Formula; Symmetry; System; Method; Remark; Defect formation energy [eV]
HfSi2N4; No. 6; neutral vacant N site (Va_N) (site 2 of 8), relative to the pure elements, supercell of 28 atoms; DFT (PBE); doubtful: it includes the strain energy of another functional's geometry; 3.20
stannite-type Cu2HgSnSe4; -; neutral vacant Se site (Va_Se), relative to the pure elements, supercell of 32 atoms; PET-MAD-S 1.6 (machine-learned potential); -; 1.76
orthorhombic KNbO3; -; neutral vacant O site (Va_O) (6-fold site), relative to the pure elements, supercell of 30 atoms; DFT (PBE); -; 5.16
Y2PCl3; No. 123; neutral vacant Y site (Va_Y), relative to the pure elements, supercell of 24 atoms; r2SCAN meta-GGA; -; 5.82
BNbO4; No. 141; neutral vacant O site (Va_O), relative to the pure elements, supercell of 36 atoms; DFT-LDA; -; 5.77
Ruddlesden–Popper Sr3Ti2O7; No. 139; neutral vacant Ti site (Va_Ti), relative to the pure elements, supercell of 24 atoms; DFT (PBE); -; 14.56
SrZrNi4P4; No. 12; neutral Ni-on-P antisite (Ni_P) (site 1 of 2), relative to the pure elements, supercell of 30 atoms; DFT (PBE); doubtful: it includes the strain energy of another functional's geometry; 1.46
2H-NbS2; No. 194; neutral vacant Nb site (Va_Nb), Nb-rich case, periodic cell with 24 atoms; rev-vdW-DF2; -; 5.68
GaAl3N4; No. 6; neutral Ga-on-Al antisite (Ga_Al) (site 1 of 3), relative to the pure elements, supercell of 32 atoms; PET-OMat-S (machine-learned potential); -; 1.94
In3GaPSb3; No. 38; neutral vacant P site (Va_P), relative to the pure elements, supercell of 32 atoms; PET-OMAD-S (machine-learned potential); -; 1.93
TaSnSe4; No. 164; neutral vacant Se site (Va_Se) (next to 3 Ta), relative to the pure elements, supercell of 24 atoms; PBE+D3(BJ); -; 2.62
kesterite-type Cu2ZnSnS4; -; neutral S-on-Sn antisite (S_Sn), relative to the pure elements, supercell of 32 atoms; PBE+D3; doubtful: it includes the strain energy of another functional's geometry; 3.05
Sc2AlN3; No. 164; neutral vacant Al site (Va_Al), relative to the pure elements, supercell of 24 atoms; DFT (PBEsol); -; 8.17
ScGaAlN3; No. 156; neutral vacant Al site (Va_Al) (site 2 of 2), relative to the pure elements, supercell of 36 atoms; r2SCAN meta-GGA; doubtful: it includes the strain energy of another functional's geometry; 8.49
MgTi2O4; I41/amd; neutral Ti vacancy, 28-atom cell, from the pure elements; PW91; doubtful: it includes the strain energy of another functional's geometry; 1.75
AgCuI2; P3m1; neutral I vacancy (next to 1 Ag and 3 Cu), 36-atom cell, from the pure elements; DFT (PBEsol); -; 3.27